crystal & space group & system & functional & remark & result \\
\hline
tetragonal (P4mm) PbTiO$_3$(001) sandwiched between short-circuited Pt(001) electrodes & - & 17 cation planes thick, ending in TiO2, fcc Pt strained to fit the film, abrupt single-domain model, with Sn in place of all the outermost cations at its top interface, at the top electrode & spin-polarized r2SCAN+rVV10 on geometries relaxed without spin & the same calculation in r2SCAN+rVV10 missed its lab check; carriers spilled into the film in r2SCAN+rVV10, so barriers and fields reflect a pinned band edge, not the interface; includes any change in the interface's bonding & ferroelectric modulation of the electron barrier height (polarisation away from minus towards the electrode) -1.79 eV \\
dissociation of adsorbed CH$_3$NH$_2$ into adsorbed CH$_3$NH and H on Ni(111) & - & - & optB88-vdW//rev-vdW-DF2 & not checked against measurements & ΔE of reaction with adsorbates at infinite separation 0.09 eV \\
the gas-phase reaction Al(CH3)2I → Al(CH2)I + CH4 & - & - & RPBE//PBE0-D3(BJ) & the same calculation in ωB97M-V missed its lab check on main-group barriers & activation enthalpy at 298 K (one step) 302.7 kJ mol⁻¹ \\
single rhodium adatom at the B-type step edge, with its triangular microfacet, on ruthenium (0001) & - & - & transition-state theory on RPBE with PBEsol's prefactor & the same calculation in r2SCAN+rVV10 missed its lab check on barriers & edge-diffusion jump rate per path along the base of the step at 25 °C 5400 s⁻¹; edge-diffusion jump rate per path along the base of the step at 100 °C 260000 s⁻¹; edge-diffusion jump rate per path along the base of the step at 250 °C 2.2e+07 s⁻¹; edge-diffusion jump rate per path along the base of the step at 400 °C 2.5e+08 s⁻¹ \\
isolated slab with 6 metal-atom layers built from bulk P21/c HfO$_2$ in the (010) orientation & - & 1×2 cell, bare & r2SCAN+rVV10 & not checked against measurements & average Bader charge on the cations of cation plane 1, counting inwards from the surface (mean of the two sides) 2.61 e; average Bader charge on the cations of cation plane 2, counting inwards from the surface (mean of the two sides) 2.64 e; average Bader charge on the cations of cation plane 3, counting inwards from the surface (mean of the two sides) 2.65 e \\
the reaction SiH2F* → SiHF* + H* on Mo(111) & - & - & optB88-vdW//rev-vdW-DF2 & not checked against measurements & ΔE of reaction with adsorbates at infinite separation -0.14 eV \\
gaseous CN & - & name: cyano radical & CCSD(T)//ωB97X-D3(BJ) & not checked against measurements & ionisation energy (vertical) 14.31 eV; vertical first electron affinity 3.84 eV; vertical detachment energy (VDE) of the anion 3.85 eV \\
first transition state for In–P bond cleavage in In(OH)$_2$(H$_2$O)-PH$_2$ (InP cluster model) by HF in water & - & no further explicit waters, etchant at 1 mol/L, a path on which the metal first binds the new group; at this point: 2 H transfers & B3LYP-D4/C-PCM & - & internuclear distance of the scissile In–P bond to the leaving group 2.524 Å; imaginary frequency magnitude 736 cm⁻¹ \\
(0001) graphite surface & - & one impact of a neutral 42 eV Ar atom, incident along the normal, on a line that passes 0.08 Å from C at the top and 1.36 Å from C at the top, slab at 0 K, depths below the host's highest atom, negative above it & r2SCAN molecular dynamics & one trajectory, not a mean & potential energy gained by the system at time 172.7 fs 12.04 eV; potential energy gained by the system at time 257.1 fs 14.92 eV \\
non-crystalline LaAlO$_3$ & - & reaction La-O + NH3 → La-NH2 + H-O of one molecule with one La-O bond, lowest found in a search over such bonds & rev-vdW-DF2 on r2SCAN+rVV10 geometries & barely checked against measurements; a learned potential made the glass; probably about 0.2 eV too low, to judge by coupled cluster on molecules; the search is unsure in glasses with a metal; the attacked bond doesn't fully break & TS energy (relative to the isolated molecule and bare glass) -0.26 eV \\
Mg-doped tetragonal (P42/nmc) ZrO$_2$ with Mg on 3.12% of cation sites and compensating vacancies on 1.56% of O sites & - & clamped to the polar phase's (111) plane at +1% biaxial strain, in its own lowest orientation, one quasi-random Zr31MgO63 cell & LDA & not checked against measurements & shortest lattice parameter of the pseudocubic cell 5.051 Å; second-longest pseudocubic lattice parameter 5.052 Å; maximum pseudocubic lattice parameter 5.135 Å \\
orthorhombic Si$_2$Zr & Cmcm, no. 63 & B at the Si position ($\mathrm{B_{Si}}$), the 4c Si site whose nearest neighbor is Si at 2.39 Å & r2SCAN & not checked against measurements & ΔE$_f$ relative to the most stable B site (Zr-rich limit set by E$_f$ = 0 for a native defect) 0.00 eV; ΔE$_f$ relative to the most stable B site (Si-rich limit set by E$_f$ = 0 for a native defect) 0.00 eV; defect formation energy relative to the lowest-energy B site, with chemical potentials halfway between their extremes 0.00 eV \\